Computed values

LDA predicts that orthorhombic CsZnI3 (space group Cmc2_1, #36) has an average volume per atom of 39.4 Å3/atom.

PBEsol gives Sr4SnGeO8 (space group C2/m) an εs of 19.3.

PBEsol gives trigonal Mg2Hg4Se5Te (space group P3m1, #156) a K0 of 47 GPa.

PBEsol+DMFT predicts that monoclinic Ti6Al3CN2 (space group C2/m, #12) (lattice parameters set to Hf6Al3CN2 values) has a maximum dynamically screened moment of a d shell in the paramagnetic state of 0.142 μB, a largest instantaneous d-shell magnetic moment of 1.565 μB and a quasi-particle mass in units of the bare band mass of 1.219.

PET-OMAD-S (machine-learned potential) gives tetragonal InAl4Sb5 (space group I-4, #82) a K0 of 49 GPa.

HSE06 gives triclinic MoW3O12 (space group P1, #1) a computed VBM–CBM gap of 2.94 eV.

MACE-MPA-0 (machine-learned potential) gives monoclinic Pd3Al2GaO6 (space group C2/m, #12) an average volume per atom of 11.2 Å3/atom.

PET-OMat-S (machine-learned potential) gives trigonal NaInW2O8 (sodium indium tungstate) (space group P-3m1, #164) a minimum optical phonon frequency ω_min at the Γ point (imaginary modes negative) of 16.70 cm-1.

mBEEF gives hexagonal VCrIr3Co3 (space group P-6m2, #187) (remark: doubtful) a net spin moment of 0.27 μ_B/atom.

vdW-DF3-opt1 predicts that tetragonal TiTaSb (space group I4/mmm, #139) has an electronic density of states near the Fermi level (within about 0.2 eV) of 0.636 states/eV per atom.

r2SCAN predicts that Zn2Ga2Sn2Sb5As (space group C2) has a crystallographic density Dx of 5.557 g/cm^3, an average nearest-neighbor distance of 2.623 Å, a lattice constant a of 6.214 Å, a cell length b of 18.45 Å, a unit cell dimension c of 6.211 Å and a conventional unit cell angle β of 90.23 °.

r2SCAN gives antiperovskite Gd3AlC (under biaxial strain of -3.6% in the (001) plane, other dimensions fixed) a net spin moment of 4.25 μ_B/atom.

WC predicts that monoclinic BaIn4Bi2 (space group C2/m, #12) has an electronic density of states near the Fermi level (within about 0.2 eV) of 0.491 states/eV per atom.

LDA predicts that triclinic Ag2Zn2AlInSe6 (space group P1, #1) (remark: doubtful: it includes the strain energy of another functional's geometry) has a ΔHf of -0.46 eV atom⁻¹.

TASK gives cubic RbGaH4 (space group F-43m, #216) ((111) in-plane biaxial strain of -0.5%) a computed minimum direct band gap of 7.243 eV.

vdW-DF-cx predicts that tetragonal Ba4AgZn (space group P4/mmm, #123) has an average volume per atom of 40.1 Å3/atom.

PBEsol predicts that TiMn2O6 (space group P-31m) (remark: not the ground state) has a ΔHf of -2.18 eV atom⁻¹.

HSE06+BSE gives orthorhombic HgSO4 (mercuric sulfate) (space group Pmn2_1, #31) a refractive index at 589 nm including excitonic effects of 1.986. Measurements on it find a refractive index of 1.81 (at 589 nm, middle principal value).

HSE06+D3(BJ) gives In4S3SeTe2 (space group R3m) an electronic density of states near the Fermi level (within about 0.2 eV) of 0.102 states/eV per atom.

r2SCAN predicts that Ru2GaGe (space group Fm-3m) (remark: without LO-TO splitting) has a highest Γ-point phonon frequency of 219 cm-1.

PBEsol gives tetragonal AgCuTl2Te4 (space group I-4, #82) an average volume per atom of 32.3 Å3/atom.

r2SCAN predicts that PtClBr3 (space group Cc) has an average electron effective mass of 2.15 m_0.

mBEEF gives tetragonal La2NiPd (space group P4/mmm, #123) a computed VBM–CBM gap of 0.00 eV.

optB86b-vdW predicts that tetragonal RuNiAgAl2 (space group I4mm, #107) ((001) in-plane biaxial strain of +0.75%) has an electronic density of states near the Fermi level (within about 0.2 eV) of 0.408 states/eV per atom, a strain-induced change in total energy of 1.051 meV/atom and an average in-plane stress (tensile positive) of 1.683 GPa.

PBEsol0 predicts that triclinic CuAgZnSiSTe3 (space group P1, #1) (under biaxial strain of +1.6% in the (001) plane, other dimensions fixed) has a computed VBM–CBM gap of 1.60 eV.

HSE06 gives tetragonal Pt2CuAl (space group P4/mmm, #123) a minimum optical phonon frequency ω_min at the Γ point (imaginary modes negative) of 103.3 cm-1.

B3LYP gives rhombohedral Hg4CdSeTe4 (space group R3m, #160) (lattice parameters set to Hg4ZnSeTe4 values) a computed minimum direct band gap of 0.231 eV.

r2SCAN gives trigonal Cd4Zn2Se5Te (space group P3m1, #156) (pressurized to 1.5 GPa) a ΔV/V0 of -2.703 %.

r2SCAN gives orthorhombic Hf4ON (space group Cmmm, #65) a crystallographic density Dx of 13.40 g/cm^3, an average nearest-neighbor distance of 2.196 Å, a lattice constant a of 7.529 Å, a cell length b of 7.540 Å, a unit cell dimension c of 3.248 Å and an average distance from the O site to its 6 nearest neighbors of 2.261 Å.

HSE06 gives monoclinic Ba2ReH7 (space group Cm, #8) (under biaxial strain of +1.6% in the (001) plane, other dimensions fixed) a computed VBM–CBM gap of 2.46 eV.

PBEsol gives monoclinic SrCaSn2TeS3 (space group Pm, #6) a minimum optical phonon frequency ω_min at the Γ point (imaginary modes negative) of 35.21 cm-1.

r²SCAN+SOC gives orthorhombic Pb2SnSSe2 (space group Imm2, #44) (remark: doubtful: the gap is so narrow that the bands may be crossed or inverted) a computed VBM–CBM gap of 0.02 eV.